Computed values

YGe3 (Cmcm, No. 63) by DFT (PBEsol) => magnetization M 0.00 μB per atom
Ge4TeSe3 (Pmn21, No. 31), neutral missing germanium atom, in the germanium-rich limit by r2SCAN+rVV10 => energy of formation -0.02 eV
UH2I2 (P-3m1, No. 164) by r2SCAN+rVV10 => crystallographic density D_x 7.79 g/cm³, decomposition energy ΔE_d (compound minus competing phases) 22 meV/atom, cohesive energy E_c 3.53 eV atom⁻¹
Y3Al3Cr2O12 (Ia-3d), (110) surface by DFT (r2SCAN) (remark: may be polar) => γ_surf 2.03 J m-2